| Crystal | Space group | Case | Functional | Result | measured |
|---|---|---|---|---|---|
| Y2CoPt4Ge3 | P-4m2 | - | r2SCAN | ⟨V$_{Bader}$⟩(Y) 15.4 Å³; ⟨V$_{Bader}$⟩(Co) 12.7 Å³; ⟨V$_{Bader}$⟩(Pt) 23.0 Å³; ⟨V$_{Bader}$⟩(Ge) 15.2 Å³ | - |
| ScTi2In4 | I4/mmm | - | r2SCAN | ⟨V$_{Bader}$⟩(Sc) 14.0 Å³; ⟨V$_{Bader}$⟩(Ti) 13.6 Å³; ⟨V$_{Bader}$⟩(In) 26.8 Å³ | - |
| Pd6SnAs | P4/mmm | - | r2SCAN | principal component of the electric field gradient at the tin site -0.28 ×10²¹ V/m²; EFG asymmetry parameter η at the Sn site 0.00; principal component of the electric field gradient at the arsenic site 1.83 ×10²¹ V/m²; EFG asymmetry parameter η at the As site 0.00; unsigned quadrupole coupling constant (QCC) of As 13.8 MHz; maximum arsenic nuclear quadrupole resonance (NQR) frequency 6.90 MHz | - |
| C$_{13}$H$_{14}$BN$_{3}$O | P1, triclinic | - | r2SCAN+rVV10 | occupation n_2p per C atom 2.8; mean energy of the filled carbon 2p states measured from the valence band edge -3.93 eV; occupation n_1s per H atom 0.7; mean energy of the filled hydrogen 1s states measured from the valence band edge -4.91 eV; occupation n_2p per B atom 1.8; mean energy of the filled boron 2p states measured from the valence band edge -5.81 eV | - |
| La$_{2}$MgAg$_{4}$Ga$_{3}$ | P$\bar{4}$m2, tetragonal | - | r2SCAN | occupation n_4s per Ga atom 1.4; band center ε_4s − E$_{F}$ of occupied Ga states -6.31 eV; occupation n_4p per Ga atom 2.6; band center ε_4p − E$_{F}$ of occupied Ga states -2.11 eV | - |
| Sc$_{6}$Fe$_{2}$Zn | Immm, orthorhombic | - | r2SCAN | ω$_{p}$ 1.65 eV; rms Fermi velocity ⟨v_F²⟩^(1/2) 1.55 ×10⁵ m/s; resistivity–mean free path product (ρλ) 30.8 ×10⁻¹⁶ Ω m²; ħω_p,min 1.37 eV; plasma frequency along the direction where it is highest 2.07 eV; ρλ product along the best axis 19.7 ×10⁻¹⁶ Ω m² | - |
| Ba$_{2}$GaBiO | P2$_{1}$/m, monoclinic | - | r2SCAN + SOC | spin splitting ΔE$_{VB}$ 0.00 meV; valence-band spin-splitting strength α$_{v}$ 0.00 eV Å; CB spin splitting 0.00 meV; conduction-band spin-splitting constant α 0.00 eV Å | - |
| K$_{2}$Cu$_{3}$Ge$_{5}$O$_{14}$ | P$\bar{1}$, triclinic | - | r2SCAN | mean atomic volume 13.6 Å³ per atom | - |
| C$_{30}$H$_{26}$MnN$_{4}$O$_{4}$S$_{2}$ | P$\bar{1}$, triclinic | - | r2SCAN+rVV10 | VBM offset between the two spin channels 0.77 eV; width of the fully spin-polarized energy window above the CBM 0.02 eV | - |
| ZrIrPdCu | Pmmm | 193Ir Mössbauer spectrum | r2SCAN | isomer shift (IS) at the Ir site relative to Ir metal 0.65 mm/s | - |
| K3Al2P3 | P21/m | - | r2SCAN+rVV10 | principal component of the electric field gradient at the aluminum site -2.07 ×10²¹ V/m²; EFG asymmetry parameter η at the Al site 0.65; unsigned quadrupole coupling constant (QCC) of Al 7.34 MHz; maximum aluminum nuclear quadrupole resonance (NQR) frequency 2.06 MHz | - |
| NbNiTeSe | Pmna, orthorhombic | - | r2SCAN+rVV10 | Re(ε) at 633 nm 9.2; imaginary part of the dielectric function at 633 nm 15 | - |
| Be2Ge2AsP3 | C2 | - | r2SCAN | occupation n_4s per Ge atom 1.3; mean energy of the filled germanium 4s states measured from the valence band edge -9.57 eV; occupation n_4p per Ge atom 2.4; occupation n_4s per As atom 1.4; mean energy of the filled arsenic 4s states measured from the valence band edge -11.06 eV; occupation n_4p per As atom 3.5 | - |
| KFeIO$_{6}$ | P312, trigonal | - | r2SCAN | principal component of the electric field gradient at the iodine site -5.10 ×10²¹ V/m²; EFG asymmetry parameter η at the I site 0.93; unsigned quadrupole coupling constant (QCC) of I 84.8 MHz; maximum iodine nuclear quadrupole resonance (NQR) frequency 22.7 MHz; principal component of the electric field gradient at the oxygen site 12.8 ×10²¹ V/m²; EFG asymmetry parameter η at the O site 0.39 | - |
| Pd$_{5}$ZnAl$_{2}$ | Pbam, orthorhombic | - | r2SCAN | CIELAB lightness L* 84; a* value 0.00; CIELAB b* 7; C*$_{ab}$ 7 | - |
| RbAmSe$_{2}$ | R$\bar{3}$m, rhombohedral | - | r2SCAN+rVV10 | J$_{s}$ 0.55 T; DOS spin polarization at E$_{F}$ 100 % | - |
| NbFeSi$_{2}$ | Pbam, orthorhombic | - | r2SCAN | mean atomic volume 13.1 Å³ per atom | - |
| CaSn$_{3}$Se$_{4}$ | Pm, monoclinic | - | r2SCAN+rVV10 | principal component of the electric field gradient at the calcium site -0.59 ×10²¹ V/m²; EFG asymmetry parameter η at the Ca site 0.42; unsigned quadrupole coupling constant (QCC) of Ca 0.578 MHz; maximum calcium nuclear quadrupole resonance (NQR) frequency 0.122 MHz | - |
| CaCu$_{3}$Ge$_{4}$O$_{12}$ | Im$\bar{3}$, cubic | - | r2SCAN | occupation n_3d per Cu atom 9.2; mean energy of the filled copper 3d states measured from the valence band edge -1.93 eV; occupation n_4s per Ge atom 0.6; mean energy of the filled germanium 4s states measured from the valence band edge -8.75 eV; occupation n_4p per Ge atom 1.0; mean energy of the filled germanium 4p states measured from the valence band edge -5.84 eV | - |
| K$_{4}$(O$_{2}$)$_{6}$Br | Im$\bar{3}$, cubic | - | r2SCAN | J$_{s}$ 0.039 T | - |
| Y$_{8}$C$_{5}$ | C2/m, monoclinic | - | r2SCAN | C11 157 GPa; C12 24.7 GPa; C13 25.8 GPa; C22 158 GPa; C23 66.3 GPa; C33 160 GPa | - |
| K3Pm2DyTe6 | C2/m | - | r2SCAN+rVV10 | ΔE$_{f}$ -1.67 eV/atom | - |
| C$_{4}$H$_{6}$Ag$_{2}$F$_{6}$O$_{7}$S$_{2}$ | P$\bar{1}$, triclinic | - | r2SCAN + SOC | spin splitting ΔE$_{VB}$ 0.00 meV; valence-band spin-splitting strength α$_{v}$ 0.00 eV Å; CB spin splitting 0.00 meV; conduction-band spin-splitting constant α 0.00 eV Å | - |
| Rb$_{2}$CdPuO$_{6}$ | Fm$\bar{3}$m, cubic | - | r2SCAN | principal component of the electric field gradient at the rubidium site 0.00 ×10²¹ V/m²; principal component of the electric field gradient at the cadmium site 0.00 ×10²¹ V/m²; principal component of the electric field gradient at the plutonium site 0.00 ×10²¹ V/m²; principal component of the electric field gradient at the oxygen site 8.68 ×10²¹ V/m²; EFG asymmetry parameter η at the O site 0.00; unsigned quadrupole coupling constant (QCC) of O 5.37 MHz | - |
| La6Ge2Se3S | C2/m | - | r2SCAN+rVV10 | ω$_{p}$ 3.26 eV; rms Fermi velocity ⟨v_F²⟩^(1/2) 5.97 ×10⁵ m/s; resistivity–mean free path product (ρλ) 28.4 ×10⁻¹⁶ Ω m²; ħω_p,min 3.19 eV; plasma frequency along the direction where it is highest 3.35 eV; ρλ product along the best axis 27.2 ×10⁻¹⁶ Ω m² | - |
| CoZn3 | P63/mmc | - | r2SCAN | Co 3d partial density of states at the Fermi level per eV per Co atom 0.85; Zn 3d partial density of states at the Fermi level per eV per Zn atom 0.009 | - |
| KAl(SeO$_{4}$)$_{2}$ | P$\bar{3}$, trigonal | - | r2SCAN | energy above the ground-state hull 0.0 meV per atom; E$_{coh}$ per atom 4.18 eV/atom; ρ 3.44 g/cm³ | - |
| SrPdIn$_{4}$ | Cmcm, orthorhombic | - | r2SCAN | unsigned quadrupole coupling constant (QCC) of Pd 18.0 MHz; maximum palladium nuclear quadrupole resonance (NQR) frequency 4.86 MHz | - |
| Ba$_{2}$BiSbO$_{6}$ | Fm$\bar{3}$m, cubic | - | HSE06 | calculated minimum vertical gap between the valence and conduction bands 4.02 eV; calculated band gap with SOC 2.44 eV; calculated spin-orbit-corrected direct band-gap energy 3.74 eV | - |
| AlSiP | P3m1, trigonal | - | r2SCAN | C11 174 GPa; C12 53.1 GPa; C13 43.2 GPa; C33 189 GPa; C44 48.9 GPa; C14 -13.8 GPa | - |
| Ag$_{6}$GeO$_{4}$(SO$_{4}$) | I4$_{1}$/amd, tetragonal | - | r2SCAN | occupation n_3p per S atom 1.2; band center ε_3p − E$_{F}$ of occupied S states -7.78 eV; occupation n_2p per O atom 5.0; band center ε_2p − E$_{F}$ of occupied O states -4.38 eV | - |
| S | P2$_{1}$2$_{1}$2$_{1}$, orthorhombic | - | r2SCAN+rVV10 | ΔE$_{f}$ 0.03 eV/atom | S (monoclinic β, P21/c): formation enthalpy = 0.3 kJ/mol (relative to rhombic sulfur) |